DFT results

* InSnO2(BO3) in Cmc21: r²SCAN hydrogenic donor binding energy 72.10 meV, effective Bohr radius of a hydrogenic donor 11.3 Å, static relative permittivity εr screening a point charge 8.9
* Li2ZnHfO4 in P2/c: r²SCAN hydrogenic donor binding energy 14.61 meV, effective Bohr radius of a hydrogenic donor 19.7 Å, static relative permittivity εr screening a point charge 24.7
* KYO2 in R-3m: r²SCAN hydrogenic donor binding energy 103.27 meV, effective Bohr radius of a hydrogenic donor 5.7 Å, static relative permittivity εr screening a point charge 12.8
* gamma-Zn3(PO4)2 in P21/c: r²SCAN hydrogenic donor binding energy 108.53 meV, effective Bohr radius of a hydrogenic donor 7.4 Å, static relative permittivity εr screening a point charge 9.7
* LiGe2N3 in Cmc2_1: r²SCAN hydrogenic donor binding energy 58.03 meV, effective Bohr radius of a hydrogenic donor 13.6 Å, static relative permittivity εr screening a point charge 9.1
* KLaO2 in R-3m: r²SCAN hydrogenic donor binding energy 81.82 meV, effective Bohr radius of a hydrogenic donor 5.5 Å, static relative permittivity εr screening a point charge 16.9
* ordered Ga1.5Al0.5O3 in Cm: r²SCAN hydrogenic donor binding energy 48.87 meV, effective Bohr radius of a hydrogenic donor 14.3 Å, static relative permittivity εr screening a point charge 10.3
* ZrSn3O8 in P2: r²SCAN hydrogenic donor binding energy 26.85 meV, effective Bohr radius of a hydrogenic donor 18.4 Å, static relative permittivity εr screening a point charge 14.4